crystal, space group, case, theory, electronic density of states near the Fermi level (within about 0.4 eV) [states/eV per atom]
Nb10PtAu, P-1, -, r2SCAN+SOC, 0.835
SnSTe, I41md, "neutral Te-on-Sn antisite, 24-atom cell", DFT-HSE06, 0.178